r2SCAN predicts that a N–P defect pair (N_P–P_In) in zinc-blende InP (charge 0, C3v symmetry, local vibrational mode: the 5th highest of 7 found about its light atoms, mostly of atoms other than the defect's N and P, in a phonon gap) (remark: further local modes may be missing) has a fraction of the mode's kinetic energy on one P atom 2.28 Å from the defect P (largest among 3 such atoms) of 0.30, a fraction of the mode's kinetic energy on one P atom 2.28 Å from the defect P (2nd largest among 3 such atoms) of 0.29 and a proportion of the mode's vibrational kinetic energy localized on one P neighbor 2.28 Å from the P of the defect (3rd highest of 3 such neighbors) of 0.27.
r2SCAN gives Cd on Ga's site next to interstitial Be in wurtzite GaN [P63mc] (charge +1, C1 but nearly Cs symmetry, local vibrational mode: the 6th highest of 7, in a phonon gap) a fractional contribution to the kinetic energy of the mode from one nitrogen atom located 1.67 Å from the defect beryllium of 0.34, a fractional contribution to the kinetic energy of the mode from one nitrogen atom located 1.68 Å from the defect beryllium of 0.33, a fractional contribution of the defect's beryllium atom to the kinetic energy of the mode of 0.15, a higher of the kinetic energy distribution (KED) fractions for the 2 gallium atoms 2.29 Å from the defect's beryllium of 0.04 and a fraction of the mode's kinetic energy on a Ga atom 2.29 Å from the defect's Be atom (smaller fraction of 2 such atoms) of 0.04.
r2SCAN predicts that Al on Ge's site next to interstitial O in diamond-cubic Ge [Fd-3m] (at the measured lattice, charge -1, Cs symmetry, local vibrational mode: the 2nd highest of 4) has a fractional contribution of the defect's aluminum atom to the kinetic energy of the mode of 0.43, a fractional contribution of the defect's oxygen atom to the kinetic energy of the mode of 0.37, a fraction of the mode's kinetic energy on a Ge atom 1.75 Å from the defect's O atom of 0.19 and a vibration angle of the defect's Al atom from a ⟨100⟩ direction of 25 deg.
r2SCAN gives a C–H defect pair (C_Si–Hᵢ) in 3C-SiC (3C polytype, charge +1, C3v symmetry, local vibrational mode: the 2nd highest of 4, 2-fold degenerate) (remark: may lie within the host's longitudinal optical band) a fractional contribution of the defect's carbon atom to the kinetic energy of the mode of 0.35, a fraction of the mode's kinetic energy on one C atom 1.54 Å from the defect C (largest among 3 such atoms) of 0.08, a fraction of the mode's kinetic energy on one C atom 1.54 Å from the defect C (2nd largest among 3 such atoms) of 0.08, a proportion of the mode's vibrational kinetic energy localized on one C neighbor 1.54 Å from the C of the defect (3rd highest of 3 such neighbors) of 0.08, a fraction of the mode's kinetic energy on a C atom 1.09 Å from the defect's H atom of 0.07 and a fractional contribution of the defect's hydrogen atom to the kinetic energy of the mode of 0.06.
r2SCAN gives a P–F defect pair (P_Ge–Fᵢ) in zinc-blende Si₀.₅Ge₀.₅ [F-43m, No. 216] (an ordered alloy, charge 0, C3v symmetry, local vibrational mode: the 5th highest of 5, 2-fold degenerate, in a phonon gap) a 2nd largest fractional contribution to the mode kinetic energy among the 3 Si neighbours 2.34 Å away from the P of the defect of 0.03 and a fraction of the mode's kinetic energy on a Si atom 2.34 Å from the defect's P atom (3rd largest fraction among 3 such atoms) of 0.03.
r2SCAN predicts that N on Se's site next to N on Se's site in 2H-WSe2 [P63/mmc] (2H polytype, at the measured lattice, charge 0, Cs symmetry, local vibrational mode: the 6th highest of 8) has an E_kin(atom)/E_kin(mode) for the other of the two N atoms in the defect of 0.81, a kinetic energy distribution (KED) fraction for one of the two N atoms in the defect of 0.15 and an angle between the c axis and the displacement of the other of the two N atoms in the defect of 81 deg.
r2SCAN gives a N–vacancy defect pair (N_S–V_W) in 2H-WS₂ [P6₃/mmc, No. 194] (2H polytype, at the measured lattice, charge 0, Cs symmetry, local vibrational mode: the highest of 2) a fractional contribution of the defect's nitrogen atom to the kinetic energy of the mode of 0.81, a fractional contribution to the kinetic energy of the mode from one sulfur atom located 1.81 Å from the defect nitrogen of 0.17 and a polar angle θ of the displacement relative to c (defect N) of 34 deg.
r2SCAN predicts that a B–vacancy defect pair (B_Si–V_O) in hafnon (HfSiO₄) (charge +1, Cs symmetry, local vibrational mode: the 2nd highest of 3) (remark: may lie within the host's longitudinal optical band) has a fractional contribution of the defect's boron atom to the kinetic energy of the mode of 0.59, a fraction of the mode's kinetic energy on an O atom 1.39 Å from the defect's B (larger fraction of 2 such atoms) of 0.13, a mode kinetic energy fraction on O at 1.39 Å from the defect B atom (lower value of 2 such neighbors) of 0.13 and a polar angle θ of the displacement relative to c (defect B) of 90 deg.
r2SCAN predicts that a P–vacancy defect pair (P_Ge–V_O) in hexagonal GeO₂ (charge -1, C1 symmetry, local vibrational mode: the 7th highest of 7, in a phonon gap) has a fractional contribution of a nearby germanium atom to the kinetic energy of the mode (lesser of 2 such contributions) of 0.04.
r2SCAN predicts that a vacancy–H defect pair (V_N–Hᵢ) in wurtzite AlN [P6₃mc, No. 186] (charge -1, C1 but nearly Cs symmetry, local vibrational mode: the 2nd highest of 3) has a fractional contribution of the defect's hydrogen atom to the kinetic energy of the mode of 0.92 and a polar angle θ of the displacement relative to c (defect H) of 78 deg.
r2SCAN predicts that a Mg–N defect pair (Mg_Ga–N_As) in cubic GaAs (charge -1, C3v symmetry, local vibrational mode: the 3rd highest of 3) has a fractional contribution of the defect's magnesium atom to the kinetic energy of the mode of 0.52, a mode KE fraction on one Ga at 2.03 Å from defect N (max. of 3 values) of 0.07, a 2nd largest fractional contribution to the mode kinetic energy among the 3 Ga neighbours 2.03 Å away from the N of the defect of 0.07, a fraction of the mode's kinetic energy on a Ga atom 2.03 Å from the defect's N atom (3rd largest fraction among 3 such atoms) of 0.07, a fractional contribution of the defect's nitrogen atom to the kinetic energy of the mode of 0.06 and a fraction of the mode's kinetic energy on an As atom 2.62 Å from the defect's Mg (largest fraction among 3 such atoms) of 0.04.
r2SCAN predicts that an Al–H defect pair (Al_Hf–Hᵢ) in HfO₂ [Pca2₁, No. 29] (charge 0, C1 symmetry, local vibrational mode: the highest of 2, mainly a stretch of O-H) has a fractional contribution of the defect's hydrogen atom to the kinetic energy of the mode of 0.94 and a fractional contribution to the kinetic energy of the mode from one oxygen atom located 0.98 Å from the defect hydrogen of 0.06.
r2SCAN predicts that a Nb–H defect pair (Nb_Zr–Hᵢ) in monoclinic ZrO₂ (charge +1, C1 symmetry, local vibrational mode: the highest of 2, mainly a stretch of O-H) has a fractional contribution of the defect's hydrogen atom to the kinetic energy of the mode of 0.94 and a fractional contribution to the kinetic energy of the mode from one oxygen atom located 0.98 Å from the defect hydrogen of 0.06.
r2SCAN gives C on Al's site next to C on Al's site in α-Al2O3 [R-3c] (charge +4, Ci symmetry, local vibrational mode: the 2nd highest of 6, shared by the defect's C and C) an E_kin(atom)/E_kin(mode) for the other of the two C atoms in the defect of 0.38, a kinetic energy distribution (KED) fraction for one of the two C atoms in the defect of 0.33, a fraction of the mode's kinetic energy on an O atom 1.26 Å from the defect's C (larger fraction of 2 such atoms) of 0.13, a mode kinetic energy fraction on O at 1.26 Å from the defect C atom (lower value of 2 such neighbors) of 0.12 and an angle between the c axis and the displacement of the other of the two C atoms in the defect of 84 deg.
r2SCAN gives a N interstitial (Nᵢ) in BN [F-43m, No. 216] (charge 0, D2 but nearly D2d symmetry, local vibrational mode: the highest of 2, mainly a stretch of N-N) a fractional contribution of the defect's nitrogen atom to the kinetic energy of the mode of 0.49, a squared amplitude of the normalized mass-weighted eigenvector on one N atom at a distance of 1.27 Å from the defect N of 0.49 and a vibration angle of the defect's N atom from a ⟨100⟩ direction of 0 deg.
r2SCAN gives an Y–H defect pair (Y_La–Hᵢ) in hexagonal La₂O₃ [P-3m1, No. 164] (charge -1, Cs symmetry, local vibrational mode: the 2nd highest of 4) a fractional contribution of the defect's hydrogen atom to the kinetic energy of the mode of 0.94 and a polar angle θ of the displacement relative to c (defect H) of 88 deg.
r2SCAN predicts that a Mo–O defect pair (Mo_In–Oᵢ) in c-In₂O₃ (charge +1, C1 symmetry, local vibrational mode: the 4th highest of 6, mostly of atoms other than the defect's O) has a squared amplitude of the normalized mass-weighted eigenvector on one O atom at a distance of 2.31 Å from the defect O of 0.29, a squared amplitude of the normalized mass-weighted eigenvector on one O atom at a distance of 2.58 Å from the defect O of 0.22, a fractional contribution of the defect's oxygen atom to the kinetic energy of the mode of 0.08, a squared amplitude of the normalized mass-weighted eigenvector on one O atom at a distance of 2.40 Å from the defect O of 0.06, a kinetic energy distribution (KED) fraction for one oxygen atom in the vicinity of the defect of 0.05 and a squared amplitude of the normalized mass-weighted eigenvector on one O atom at a distance of 2.50 Å from the defect O of 0.03.